{"compound": "glassy SiO_x at x = 1.5 (Si44O66 structural model)", "system": "reaction Si-Si + H2O → Si-OH + H-Si of one molecule with one Si-Si bond, mean over 2 typical bonds", "method": "rev-vdW-DF2 on r2SCAN+rVV10 geometries", "remark": "barely checked against measurements; the glass is a bond-switching model; probably about 0.2 eV too low, to judge by coupled cluster on molecules; many such bonds gave no path", "saddle-point energy (isolated molecule + pristine glass taken as zero) [eV]": 1.89, "activation energy relative to the molecule's lowest-energy state next to the bond [eV]": 2.32}
{"compound": "monoclinic ZrO2", "system": "Cl_{O}, in its lowest form at each charge", "method": "DD-r2SCAN", "remark": "the supercell may bias an open shell's anisotropy; not checked against measurements", "algebraically smallest eigenvalue of Pij, the elastic dipole tensor, in the 0 charge state (positive if the crystal expands) [eV]": 1.4, "middle principal value of the elastic dipole tensor Pij at q = 0 (positive = expands the crystal) [eV]": 6.6, "largest eigenvalue of the defect force-dipole tensor at charge 0 (positive when the defect expands the lattice) [eV]": 20.0}
{"compound": "AlN(0001) with three OH and one H2O per four outermost Al atoms, one on each", "system": "Hf atom (in Cl3Hf; bonded to 3 Cl, and to 3 O of the surface) of reacted HfCl4 (split into Cl3Hf (on O) and Cl (with no bond to the surface)), coverage 1.00 per nm²", "method": "HSE06 ΔSCF on r2SCAN+rVV10 geometries", "remark": "its lab check passed, but had no case like this; the slab has an unscreened polarization field; the surface is metastable, as it has a lower form; the slab's own field lowers the top's lines by roughly 0.55 eV against the substrate's; its calibration, in a metal, may not carry over; other products may be lower; less sure for a transition metal in a compound", "Hf 4f7/2 BE (vs. E_vac of the adsorbate-free surface, one-point calibration to experiment) [eV]": 21.97}
{"compound": "amorphous Si3N4 with surface densities of 4.3 NH2 and 4.3 NH per nm²", "system": "reaction [C5H7O2]* + Ru(EtCp)2 → EtCp* + [C5H7O2]Ru(EtCp) (Ru(EtCp)2 = bis(ethylcyclopentadienyl)ruthenium) at a full inhibitor layer of acetylacetone (enol) (bound by Hacac + NH2* → C5H7O2* + NH3; 3.4 per nm²), less one molecule per cell,, 1.16 nm² cell, gas at 10 Pa", "method": "transition-state theory on optB88-vdW//r2SCAN+rVV10", "remark": "not checked against measurements; from a constrained structure, not a true saddle; its edge-sharing tetrahedra may be unusually reactive; one patch of a glass that a learned potential made; the slab has a lower form; with estimated vibrations", "log10 k_fwd (k_fwd in s⁻¹, adsorbed reactant) at 250 °C": -48.4}
{"compound": "OH-terminated wz-CoO(0001), 5.7 bridge-bonded OH per nm², a model for cobalt's native oxide", "system": "reaction O-H* + MoOF4 → O-MoF4(OH)*, 1.40 nm² cell, gas at 10 Pa", "method": "transition-state theory on rev-vdW-DF2//r2SCAN+rVV10", "remark": "this method missed its lab check on sticking probabilities; a higher saddle may lie on the way; includes a rearrangement of the surface; other bonds change too; this method nearly closes the oxide's gap; with estimated vibrations", "log10 k_fwd (k_fwd in s⁻¹, adsorbed reactant) at 250 °C": 2.5}
{"compound": "XeF2 adsorption complex on an isolated two-dimensional MoS2 single layer", "system": "coverage 0.72 per nm², intact", "method": "r2SCAN+rVV10", "remark": "not checked against measurements", "E_slab+ads − E_slab − E_ads,free [eV]": -0.27}
{"compound": "regular Al-O bond near the interface of Al2O3 on Al0.25Ga0.75N(0001)", "system": "1.6 Å into the amorphous Al2O3 from interface 1, the Ga face, (0001), of Al0.25Ga0.75N against Al2O3, total charge 0, reaction: Al-O + H2 → Al-H + H-O", "method": "hybrid DFT (HSE06)", "remark": "one path at one site in one model; not checked against measurements", "forward barrier height [eV]": 0.34, "back-reaction barrier, Eb,rev [eV]": 0.05, "ΔE_rxn [eV]": 0.29}
{"compound": "H-terminated 4H-SiC(000-1)", "system": "reaction H* + H* → H2(g) (recombinative desorption) at two neighbouring top atoms (C-H and C-H), 0.98 nm² cell", "method": "transition-state theory on ωB97M-V//r2SCAN+rVV10", "remark": "r2SCAN+rVV10 missed its lab check on barriers; a spin crossing wasn't calculated", "log10(k/s⁻¹) at 1100 °C": -3.8, "log10(k/s⁻¹) at 1350 °C": -1.0, "log10(k/s⁻¹) at 1600 °C": 1.1}
{"compound": "the reaction CHCC* → CH* + C2* on Al/Ir-terminated IrAl(110)", "method": "harmonic transition-state theory on r2SCAN+rVV10//rev-vdW-DF2", "remark": "the same calculation in rev-vdW-DF2 missed its lab check on barriers", "log10(k1/s⁻¹), forward step, T = 200 °C": 5.0, "log10(k1/s⁻¹), forward step, T = 300 °C": 6.4, "log10(k1/s⁻¹), forward step, T = 400 °C": 7.3, "log10 kb (s⁻¹ per site, unit coverages) at 300 °C": 2.2}
{"compound": "gaseous Ni(MeCp)2", "system": "name: bis(methylcyclopentadienyl)nickel", "method": "ωB97M-V//ωB97X-D3(BJ)", "cation energy change on optimisation from the neutral molecule's geometry [eV]": -0.39}
{"compound": "single Ti adsorbate per surface cell on the (110) surface of CsCl-type RuAl", "system": "101 Å² surface cell", "method": "DFT (r2SCAN)", "average interfacial Al-Ti bond length (added atoms to substrate) [Å]": 2.80, "average interfacial Ru-Ti bond length (added atoms to substrate) [Å]": 2.24}
{"compound": "amorphous HfO2 with 6.7 OH per 100 Å² of surface", "system": "dimethylbis(methylcyclopentadienyl)hafnium adsorbed on a full inhibitor layer of (dimethylamino)trimethylsilane (bound by SiMe3(NMe2) + H* → SiC3H9* + C2H7N; 2.5 per nm²), less one molecule per cell,, 1.19 nm² cell", "method": "r2SCAN+rVV10", "remark": "not checked against measurements; one patch of a glass that a learned potential made", "E_ads of the molecule (negative = bound) [eV]": -1.06}
{"compound": "gaseous ReI4", "method": "PBE0-D3(BJ)", "remark": "a ground state's spin is unsure", "energy of the doublet relative to the quartet [kJ/mol]": 18.5}
{"compound": "HF-mediated Si–N bond cleavage in the Si(NH2)3-NH2 cluster model of SiN_x in water", "system": "3 further explicit waters, etchant at 1 mol/L, associative path", "method": "LC-ωPBE-D3(BJ)/SMD//B3LYP-D4", "remark": "this method missed its lab check", "relative Gibbs energy of the pre-reactive complex (25 °C, separated reactants as zero) [kJ/mol]": -9.1, "first transition-state free energy referenced to the reactants at infinite separation (silicon–fluorine bond formation, 25 °C) [kJ/mol]": 5.8, "ΔG(INT) vs. separated reactants (adduct, 25 °C) [kJ/mol]": -52.5, "ΔG of TS2 vs. separated reactants (Si–N cleavage, 25 °C) [kJ/mol]": -29.1, "free energy of the product complex with respect to the isolated reactants at 25 °C [kJ/mol]": -96.3}
{"compound": "a-InGaZnO4 (cooling rate 270 K/ps)", "system": "O atom (bonded to 1 In, 1 Ga and 1 Zn; 3.92 Å from the defect) at an O vacancy holding one H (charge -1; as H on metal; the missing O was bonded to 2 In and 1 Ga; nearest metals Zn at 1.7 Å, In at 2.0 Å, In at 2.5 Å, Zn at 3.0 Å and Ga at 3.5 Å)", "method": "DFT (r2SCAN)", "remark": "not checked against measurements; a learned potential made the glass; it may ionize in a larger cell; metals trap two of the electrons, and in HSE06 such forms are almost never as stable as charge +1; without the cell's charged background, about 0.2 eV higher per unit of positive charge; with the core hole its sign may differ", "O 1s BE shift (initial state only) vs. mean O BE of the defect-free film [eV]": -0.44, "initial-state O 1s core-level binding energy shift relative to the same atom in the defect-free structure [eV]": -0.03}
{"compound": "amorphous indium gallium zinc oxide with an atomic ratio of In:Ga:Zn = 5:1:3", "system": "Zn atom (bonded to 4 O; 3.93 Å from the defect) at an O vacancy (charge +2; the missing O was bonded to 2 In, 1 Ga and 1 Zn; nearest metals In at 2.3 Å, In at 2.3 Å, Zn at 2.5 Å, Ga at 2.9 Å and In at 3.3 Å)", "method": "LAK on r2SCAN geometries", "remark": "such values missed their lab check; a learned potential made the glass; the structure isn't a minimum in HSE06; includes a lasting rearrangement of the glass", "electric quadrupole interaction constant C_Q(⁶⁷Zn) [MHz]": 25.4}
{"compound": "hydroxylated (101) surface of α-cristobalite SiO2, 4.9 OH nm⁻², all single silanols", "system": "reaction O-Hf(NEtMe)2(OH)* + H2O → O-Hf(NEtMe)(OH)2* + HNEtMe (co-reactant's ligand exchange; following O-H* + Hf(NEtMe)4 → O-Hf(NEtMe)3* + HNEtMe and then O-Hf(NEtMe)3* + H2O → O-Hf(NEtMe)2(OH)* + HNEtMe; the grafted Hf is bonded to one O and one OH of the surface), 1.63 nm² cell", "method": "transition-state theory on HSE06-D3(BJ)//r2SCAN+rVV10", "remark": "r2SCAN+rVV10 missed its lab check on barriers; a lower path may exist", "common logarithm of the rate constant in s⁻¹ for the adsorbed reactant to cross the barrier at 300 °C": 7.4, "common logarithm of the rate constant in s⁻¹ for the adsorbed reactant to cross the barrier at 400 °C": 8.1}
{"compound": "HfN", "space_group": "Fm-3m", "system": "randomly placed Ti atoms on Hf sites, 12.0 per 100 lattice sites, or 24% of the Hf sites", "method": "DFT (PBEsol)", "atomic RMSD from ideal lattice sites [Å]": 0.04, "largest principal strain against the perfect crystal at equal volume (in any cell, uncertain by up to 2 points) [%]": 0.2}
{"compound": "amorphous indium gallium oxide with an atomic In:Ga ratio of 1:2", "system": "O atom (bonded to 1 In and 2 Ga; 2.94 Å from the defect) at an O vacancy holding two H (charge +2; as one H on metal and a hydroxyl; the missing O was bonded to 1 In and 2 Ga; nearest metals Ga at 1.8 Å, In at 2.1 Å, Ga at 2.2 Å, In at 3.3 Å and Ga at 3.6 Å)", "method": "DFT (r2SCAN)", "remark": "not checked against measurements; a learned potential made the glass; the structure isn't a minimum in HSE06; without the cell's charged background, about 0.2 eV higher per unit of positive charge; with the core hole its sign may differ", "O 1s BE shift (initial state only) vs. mean O BE of the defect-free film [eV]": 0.08, "initial-state O 1s core-level binding energy shift relative to the same atom in the defect-free structure [eV]": -0.04}
{"compound": "Ta on W's site beside an adatom of H in free-standing monolayer 2H-WSe2", "method": "hybrid DFT (HSE06)", "remark": "the same atoms are lower as another defect; such sites, shapes and spins missed their lab check", "d(Ta–Se) to the nearest neighbour at q = -2 [Å]": 2.56, "Bader (QTAIM) charge of the Ta atom, q = -2 [e]": 1.65, "d(H–Se) to the nearest neighbour at q = -2 [Å]": 1.61, "H height above the top atomic layer in charge state -2 [Å]": 1.22, "Bader (QTAIM) charge of the H atom, q = -2 [e]": -0.20}
{"compound": "amorphous indium gallium zinc oxide with an atomic ratio of In:Ga:Zn = 2:1:1", "system": "O atom (neighbours Zn at 1.97 Å (which has 5 O), In at 2.10 Å (5 O), In at 2.21 Å (5 O), In at 2.48 Å (5 O)), defect-free, quenched sample 4, 1 eV broadening, energy scale calibrated to ZnO's measured peak", "method": "LAK with a full core hole on r2SCAN geometries", "remark": "not checked against measurements; a learned potential made the glass", "O K-edge absorption cross section at the 1st of 4 peaks [Mb]": 0.89, "σ_peak (O K-edge, 2nd of 4 peaks) [Mb]": 0.83, "σ_peak (O K-edge XAS, peak 3 of 4) [Mb]": 0.48, "O K-edge NEXAFS peak height (absolute cross section, 4th of 4 peaks) [Mb]": 0.56}
{"compound": "polar orthorhombic ZrO2 (space group 29) with cation-site Sr at 3.12% and compensating O vacancies on 1.56% of the O sublattice", "system": "(001) film at -2% biaxial strain, one quasi-random Zr31SrO63 cell", "method": "HSE06 on r2SCAN+rVV10 geometries", "remark": "not checked against measurements", "calculated bandgap (counting any defect levels) [eV]": 5.2}
{"compound": "Mo(110) slab, initially bare, with F surface coverage of 1.2 atoms per square nanometre", "system": "0.84 nm² cell", "method": "r2SCAN+rVV10", "remark": "this method missed its lab check on level shifts", "E_vac − EF [eV]": 4.67, "shift in work function (ΔΦ) caused by the surface modification [eV]": 0.01}
{"compound": "gas-phase bond cleavage in CHF2CF2⁻ yielding CHF2CF + F⁻", "system": "parent molecule: 1,1,2,2-tetrafluoroethyl radical", "method": "ωB97M-V//ωB97X-D3(BJ)", "remark": "not checked against measurements", "dissociation energy at 0 K [eV]": 3.04}